Simulation summary

| formula | space group | case | functional | mean density of states in a window of roughly ±0.4 eV centred on EF [states/eV per atom] |
|---|---|---|---|---|
| monoclinic Sr5Au2Sn5 | C2/m | neutral Sr vacancy defect (Vac_Sr) (next to 1 Au, 8 Sn and 5 Sr), 36-atom cell | HSE06 | 0.467 |
| orthorhombic Sc3CAs | Cmcm | La substituting for Sc (La_Sc) (14-fold site), 5.56% La | optPBE-vdW | 0.783 |